Computed values

Co₂Sn₃ (space group C2/m, no. 12) / BEEF-vdW / density of states within about 0.4 eV of the Fermi level 0.662 states/eV per atom